First-principles data

- AlAu5Cu2 (Pbam): DFT-r2SCAN absolute value of eQV_zz/h at the aluminum nucleus 3.20 MHz, Al NQR frequency ν_NQR (highest line) 0.890 MHz